Calculated properties

hydroxylated (0001) slab of wurtzite ZnO (bridging OH: 5.6 nm⁻²), surface Zn atom (bonded to 4 O; 1.3 Å below the adsorbate-free surface's top heavy atom; one of 2 alike) beside intact adsorbed SiH2Cl2, adsorbed at a surface density of 0.92 × 10¹⁴ per cm²
functional: PBEsol ΔSCF on r²SCAN+rVV10 geometries
remark: its lab check passed, but had no case like this; the slab has an unscreened polarization field; the slab's own field lowers the top's lines by roughly 0.2 eV against the substrate's; at best metastable, as a reacted form is lower; a bond of the surface opens
XPS chemical shift of Zn 2p3/2 from the substrate component: 0.31 eV